BaPbGe2O6 (P4/mmm, tetragonal), on the lattice of BaPbSn2O6
functional: DFT-PBE
remark: doubtful
electronic density of states near the Fermi level (within about 0.2 eV): 0.184 states/eV per atom

ordered Ga0.5Al0.5Sb (Cm, monoclinic), +3.38% shear strain between [100] and [010]
functional: PBE+D3(BJ)
electronic density of states near the Fermi level (within about 0.2 eV): 0.397 states/eV per atom
average Fermi velocity: 9.039 10⁵ m/s

ZrN (zirconium(III) nitride) (P6_3/mmc, hexagonal), -3% biaxial strain in the (0001) plane
functional: DFT-PBE
electronic density of states near the Fermi level (within about 0.2 eV): 0.294 states/eV per atom

NiCu (Cmmm, orthorhombic)
functional: WC
remark: doubtful
electronic density of states near the Fermi level (within about 0.2 eV): 0.854 states/eV per atom